First-principles data

According to HISS, O-site N in amorphous Ga-Zn mixed oxide ([Ga]:[Zn] = 1:1) (O site, originally CN = 3 with r(O–Ga) = 1.85, 1.86, 1.87 Å, E_C − E_F = 0, w.r.t. ½N2 and ½O2) (remark: a learned potential made the glass; not checked against measurements, and a related check on crystals missed; one site in one model) has a formation energy of the defect in the +1 charge state of 6.96 eV and a formation energy of the defect in the -1 charge state of 3.33 eV.